We ran HSE06@PBE on the (100) surface of tetragonal GeO₂ (d_slab = 11.2 Å) and found that its electron affinity (EA) is 6.21 eV. We ran DFT (r2SCAN) on the (11-20) surface of Zn5S2Te3 (R3m) (4.1 Å film) and found that its electron affinity (EA) is 2.81 eV. We ran DFT (LDA) on a freestanding sheet of S1 Se1 Zr1 (P-3m1) (4 layers thick) and found that its electron affinity (EA) is 5.52 eV. When the (100) surface of Ge1 Si2 (Imm2) (H-passivated thin film, t = 7.8 Å) is calculated with DFT (PBE), the electron affinity (EA) is 3.25 eV. We ran hybrid DFT (HSE06) on the (100) surface of trirutile FeTa₂O₆ (d_slab = 9.6 Å) and found that its electron affinity (EA) is 4.65 eV. When the (110) surface of H4 K4 Ni1 Pt1 (P4/mmm) (d_slab = 5.7 Å) is calculated with DFT (PBEsol), the electron affinity (EA) is 1.84 eV. We ran DFT (PBE) on the (10-11) surface of O2 Ti1 (P3₁21) (d_slab = 3.9 Å) and found that its electron affinity (EA) is 4.80 eV. Experimentally, O2 Ti1 (phase not stated) has an electron affinity of 4.1 eV. We ran DFT (PBEsol) on the (100) surface of O4 Ti1 Zr1 (Pmma) (d_slab = 3.9 Å) and found that its electron affinity (EA) is 4.23 eV. When the (11-20) surface of Al1 In2 P3 (P3m1) (d_slab = 8.2 Å) is calculated with PBEsol+D3, the electron affinity (EA) is 3.95 eV. When the (110) surface of γ-CuBr (F-43m) (d_slab = 11.8 Å) is calculated with DFT (PBEsol) (remark: doubtful: the cells may differ in a second way, such as a distortion that only some of them made, so their differences needn't come from the stated change), the electron affinity (EA) is 4.05 eV. We ran WC on the (11-20) surface of Al2 Ga3 P5 (R3m) (d_slab = 7.8 Å) and found that its electron affinity (EA) is 4.13 eV. We ran DFT (PBE) on a sheet of 1T-PtSe2 (P-3m1) (2 layers) and found that its electron affinity (EA) is 4.57 eV.